{"formula": "H-elimination step BHN(C(CH3)(NCH3))(CH3)(ad) → BN(C(CH3)(NCH3))(CH3)(ad) + H(ad) on Rh(111)", "xc": "harmonic transition-state theory on RPBE//rev-vdW-DF2", "log10 of the forward rate constant in s⁻¹ (200 °C)": 13.0, "log10 of the forward rate constant in s⁻¹ (300 °C)": 13.1, "log10 of the forward rate constant in s⁻¹ (400 °C)": 13.1, "log10 of the backward rate constant in s⁻¹ (300 °C, per site at unit coverages)": 3.3}
{"formula": "the reaction Al(iPr-amd)* → Al* + iPr-amd* on Al/Co-terminated CoAl(110)", "case": "iPr-amd: N,N'-diisopropylacetamidinate", "xc": "harmonic transition-state theory on optB88-vdW//rev-vdW-DF2", "remark": "the same calculation in rev-vdW-DF2 missed its lab check on barriers; the program warned about an electronic state; DFT didn't follow the whole path", "log10 of the forward rate constant in s⁻¹ (200 °C)": -11.0, "log10 of the forward rate constant in s⁻¹ (300 °C)": -7.2, "log10 of the forward rate constant in s⁻¹ (400 °C)": -4.6, "log10 of the backward rate constant in s⁻¹ (300 °C, per site at unit coverages)": 4.7}